Simulation summary

Hf<sub>2</sub>ZrSe<sub>3</sub>Te<sub>3</sub> (space group P31m) / PET-OMAD-S (machine-learned potential) (remark: doubtful: it includes the strain energy of another functional's geometry) / formation energy referenced to the P3m1 phases of ZrSeTe and HfSeTe: 0.318 meV/atom